First-principles data

crystal; symmetry; case; theory; remark; result
α-quartz SiO2; P3221; Fe on Si's site, in its lowest form at each charge; r2SCAN meta-GGA; not checked against measurements; "Ω_rel for q = -1 with EF at the valence-band maximum 13.4 Å3; relaxation volume in charge state -1 with the Fermi level at the conduction band minimum -1.5 Å3"
4H-carborundum; -; platinum substitutional on silicon (PtSi), global-minimum configuration found for each charge state; DD-r2SCAN; "the spin is unsure; not checked against measurements"; "relaxation volume ΔV_rel of the 0 charge state 6.9 Å3; slope of the defect formation energy versus biaxial strain in the (001) plane (tensile positive) for charge state 0 -151 meV/%; strain derivative of the defect formation energy for uniaxial stress along [100] (tensile strain positive), charge state 0, minimum over defect orientations -107 meV/%; maximum ∂E_form/∂ε over orientations, uniaxial tension along [100] with lateral relaxation, charge state 0 -37 meV/%"